DFT results

Task: estimate the detailed balance with unit sticking on rev-vdW-DF2 result for Al(CH₃)I₂ adsorbed on Al₃Sc(111) exposing both Al and Sc atoms (remark: this method missed its lab check on binding energies).
Answer: log10 of the desorption rate constant in s⁻¹ (200 °C) -5.6, log10 of the desorption rate constant in s⁻¹ (300 °C) -1.7 and log10 of the desorption rate constant in s⁻¹ (400 °C) 1.1

Q: What does DD-PBE0 on HSE06 geometries give for the Hᵢ-Hᵢ complex in MgO (Fm3̄m) (charge -1, spin 1/2, about D2h symmetry, nucleus: Mg with 1 H at 2.04 Å and 6 O at 2.04 to 2.19 Å, 2.04 Å from the atom with the most spin, mean of 4 alike) (remark: this charge is never the stable one; the isotropic part lacks core polarization)?
A: The isotropic ²⁵Mg hyperfine coupling a is -1.71 MHz and the axial ²⁵Mg hyperfine coupling b (A∥ = a + 2b) is -0.85 MHz.

Task: estimate the B2GP-PLYP-D3(BJ)//ωB97X-D3(BJ) result for gaseous WMe3 (name: trimethyltungsten) (remark: not checked against measurements).
Answer: vertical ionization energy 7.11 eV, vertical electron affinity 0.11 eV, adiabatic electron affinity 0.16 eV and anion vertical detachment energy 0.15 eV

Task: estimate the scalar-relativistic Hartree-Fock result for a neutral B atom interacting with a neutral Al atom in vacuum (lowest state found, referenced to the free atoms) (remark: not checked against measurements).
Answer: interaction energy (0.07 Å apart) 8522.7 eV, interaction energy (0.1 Å apart) 5081.7 eV, interaction energy (0.125 Å apart) 3571.5 eV, interaction energy (0.15 Å apart) 2633.0 eV, interaction energy (0.2 Å apart) 1594.4 eV and interaction energy (0.25 Å apart) 1072.6 eV

Q: What does transition-state theory on r²SCAN+rVV10 give for tricarbonyl(trimethylenemethane)ruthenium adsorbed on a full inhibitor layer of 2,2,6,6-tetramethyl-3,5-heptanedione (enol) (bound by Hthd → C11H19O2* + ½ H2; 1.3 per nm²), less one molecule per cell, on clean copper (111) surface (surface cell area 1.48 nm², p = 10 Pa) (remark: not checked against measurements; the inhibitors move aside, over an unknown barrier; with estimated vibrations)?
A: The log10 of the equilibrium fractional coverage by the intact molecule, ignoring reactions (250 °C) is -1.0.

Task: estimate the ωB97M-V//ωB97X-D3(BJ) result for gaseous RuCl3(OH) (name: trichloro(hydroxo)ruthenium).
Answer: change in the cation's energy on relaxing from the neutral's geometry -0.13 eV and change in the anion's energy on relaxing from the neutral's geometry -1.21 eV

Task: estimate the r2SCAN meta-GGA result for an O atom (bonded to 1 Ga and 2 Zn; 2.95 Å from the defect) at interstitial H (charge -1; as H on metal; nearest metals Zn at 1.6 Å, Zn at 1.6 Å, In at 2.7 Å, Zn at 3.1 Å and Zn at 3.2 Å) in In-Ga-Zn oxide (amorphous, 1:3:6 metal atomic ratio) (remark: such values missed their lab check; a learned potential made the glass; usually not the lowest form at this charge; includes a lasting rearrangement of the glass).
Answer: quadrupole coupling C_Q of ¹⁷O 5.28 MHz and field-gradient asymmetry η 0.05

Task: estimate the DFT (PBEsol) result for wz-ZnO with a cation-site Mg concentration of 33.3% ((0001) monodomain film, in-plane biaxial strain 0%, a single quasi-random Zn₃₂Mg₁₆O₄₈ configuration) (remark: not checked against measurements).
Answer: elastic constant C11 197 GPa, elastic constant C12 115 GPa, elastic constant C13 102 GPa, elastic constant C33 190 GPa and elastic constant C44 40 GPa